DFT results

Ba4GaGe7 in P-6m2, No. 187
functional: OFR2
remark: doubtful: it includes the strain energy of another functional's geometry
ΔE_mix vs. P6/mmm BaGa2 and P6/mmm BaGe2: -15.27 meV per atom